| compound | space group | case | functional | remark | work function φ [eV] |
|---|---|---|---|---|---|
| ZrTiAs | - | (100) film, about 8 Å thick, with Ta for the outermost Ti | MS1 | - | 3.8 |
| Mg₅Zn₄ (100) | I4/mmm, #139 | 4.4 Å film | BEEF-vdW | - | 3.8 |
| ZrCoSi | Pnma | (100) surface, 6.4 Å film | PBEsol | - | 4.6 |
| CoPt₃ (100) | I4/mmm, #139 | 3.8 Å film | WC | - | 5.2 |
| Sr2CaAg3 | P-3m1 | (11-20) surface, 8.0 Å film | HSE06 | - | 2.6 |
| CrRuIrGa (110) | F4̄3m, #216 | 10.5 Å film | PBEsol | not the ground state | 4.9 |
| Sc₄IrBi₂ (100) | I4/mcm, #140 | 11.0 Å film | r²SCAN | - | 3.9 |
| Ta₃Au (110) | P4/mmm, #123 | 9.5 Å film | HSE06 | - | 4.7 |
| TaAu₅ (100) | C2/m, #12 | 6.0 Å film | vdW-DF3-opt1 | - | 4.7 |
| SrMg2Au4Al | R-3m | (10-10) surface, 5.2 Å film | r²SCAN | - | 3.6 |
| rock-salt GaTe (110) | - | 8.2 Å film | TASK | doubtful | 4.5 |
| UPS (100) | P4/nmm, #129 | 9.3 Å film | PBEsol | - | 3.6 |